First-principles data

Formula & Space group & Case & Functional & Surface energy σ [J m-2] \\
\hline
Cu4HoIn (110) & F-43m, #216 & terminated by half a plane of Cu, with HoCu2In beneath & DFT-r2SCAN & 1.6 \\
Nb3Si (110) & I-4, #82 & Nb-terminated, with Nb and Nb beneath & DFT-r2SCAN & 2.3 \\
AuIn2Pt (0001) & P-3m1, #164 & terminated by half a plane of Au, with In beneath & DFT-r2SCAN & 1.2 \\
O5PV (001) & P4/n, #85 & O-terminated, with V beneath & r2SCAN+rVV10 & 0.3 \\
SrGa2As2 & P2/m & (210) surface, ending in Ga over 2 Ga & DFT-r2SCAN & 0.5 \\
MoSi2-type PdZr2 (101) & - & terminated by half a plane of Pd, with Zr beneath & DFT-r2SCAN & 1.9 \\
rhombohedral BiFeO3 (11-20) & R3c, #161 & O-terminated, with O and O beneath & r2SCAN+U & 1.1 \\
BiO4Y (111) & P2/c, #13 & terminated by half a plane of O, with O, half a plane of O and O beneath & DFT-r2SCAN & 1.0 \\
BiTi2 (101) & I4/mmm, #139 & terminated by half a plane of Ti, with Bi beneath & DFT-r2SCAN & 1.4 \\
CrF2O2 (001) & P2_1/c, #14 & F-terminated, with O beneath & r2SCAN+rVV10 & 0.2 \\
BiCoO6Se (10-10) & P-31c, #163 & terminated by Co (out of CoSe), with half a plane of O, half a plane of O, Se (out of CoSe) and Bi2O4 beneath & r2SCAN+U & 1.2 \\
Np (001) & Pnma, #62 & Np-terminated, with Np and Np beneath & DFT-r2SCAN & 2.2 \\
CaZn2 (110) & Imma, #74 & Zn-terminated, with Ca beneath & DFT-r2SCAN & 1.1 \\
C15 ZrZn2 & Fd-3m & (100) surface, ending in half a plane of Zr over 2 Zn & DFT-r2SCAN & 1.8 \\
Y6FeSb2 & P-62m & (10-10) surface, ending in Y over Sb and Y & r2SCAN+rVV10 & 1.0 \\
Hf3O3N2 & Cmcm & (010) surface, ending in 2 O over 2 Hf & DFT-r2SCAN & 1.3 \\